Compound	Space group	Theory	E_f [eV per atom]	measured
rhombohedral BInN2	R-3m, #166	HSE06	-0.31	-
hexagonal B6RhRu2Tc	P-6m2, #187	r2SCAN	-0.38	-
Ga2TeSe2	Cc	r²SCAN+rVV10	-0.58	-
monoclinic Cs3CuSe4Ti	P2/c, #13	r2SCAN	-1.31	-
tetragonal H5LiPd4	I4/m, #87	r2SCAN	-0.20	-
monoclinic AsCsS2	C2/m, #12	HSE06	-0.71	-
hexagonal NiSbZr	P6_3mc, #186	r2SCAN	-0.66	-
rhombohedral BeNiSi3	R3m, #160	r2SCAN	-0.04	-
tetragonal Cu2Ge2Sr	I4/mmm, #139	r2SCAN	-0.40	-
triclinic LiBr3·2H2O	P1, #1	r²SCAN+rVV10	-0.99	-
hexagonal NaNbO2	P-6m2, #187	r2SCAN	-2.45	-
cubic InNRh3	Pm-3m, #221	PBEsol	-0.09	-
tetragonal N2TeTh2	I4/mmm, #139	HSE06	-1.98	-
trigonal IrO2	P-3m1, #164	PBEsol	-0.60	IrO2 (P42/mnm): formation enthalpy = -57.4 kcal/mol (298 K)
tetragonal BiF4Tl	P4/mmm, #123	r2SCAN	-2.36	-
tetragonal KLi2P2Ru2	I4/mmm, #139	r²SCAN+rVV10	-0.55	-